- Ag₃PbZn₄In(AsO₄)₆ (C2, No. 5): r2SCAN net magnetization 0.00 μB per atom